Calculated properties

formula	space group	theory	lowest optical-branch frequency at the BZ center (negative for an imaginary mode) [1/cm]
tetragonal CrMo2NPd	P4/mmm	MACE-MPA-0 (machine-learned potential)	96.29